Computed values

An In_Ga[0] center (site 1 of 2) in InGa6AlN8 (#115) (32 atoms per supercell, pure elements as reference) was studied in r²SCAN, where its formation energy E_f equals 1.46 eV.
A Te_P center in V5P3 (#193) (on 1 of 12 sublattice sites) was studied in HSE03+SOC, where its mean density of states in a window of roughly ±0.4 eV centred on E_F equals 0.655 states/eV per atom.
Within r²SCAN, Ti3Mn5 (#229) is found to have a V/N of 12.3 Å3/atom.
Ag substituting for Cu in NaTl3Cu4Te2O12 (C2/m) (1 in 8) was studied in GGA-PBEsol (remark: not the ground state; doubtful: the cells may be in different spin or electronic states, so their differences needn't come from the stated change), where its net magnetic moment of the simulation cell (spin only) equals 6 μB.
A Ta_W center (next to 6 Se) in W3MoS2Se6 (#8) (on 1 of 6 sublattice sites) was studied in rVV10, where its energy of substitution equals -0.62 eV.
Within HISS, a (100)-oriented YCuOSe surface (#129) (t_film = 7.7 Å) is found to have a calculated VBM–CBM gap of 2.23 eV. As measured, bulk YCuOSe (P4/nmm) has an optical gap of 2.58 eV (polycrystal, bulk sample).
A V_Se[0] center (next to 2 Al and 1 Ga) in GaAlSSe2 (#9) (30 atoms per supercell, pure elements as reference) was studied in DFT-LDA (remark: doubtful: it includes the strain energy of another functional's geometry), where its formation energy E_f equals 3.23 eV.
Ca substituting for Sm in SmAu2Si2 (I4/mmm) (1 in 5) was studied in MACE-MPA-0 (machine-learned potential), where its energy of substitution equals 0.74 eV.